Formula	Method	Remark	Exchange rate per path for step descent at 25 °C [s⁻¹]	Exchange rate per path for step descent at 100 °C [s⁻¹]	Exchange rate per path for step descent at 250 °C [s⁻¹]	Exchange rate per path for step descent at 400 °C [s⁻¹]
single Sb adatom at a close-packed step of V(110)	transition-state theory on RPBE with PBEsol's prefactor	the same calculation in r2SCAN+rVV10 missed its lab check on barriers; the prefactor is assumed, and may be tenfold off	2.9e+07	2.5e+08	3e+09	1.2e+10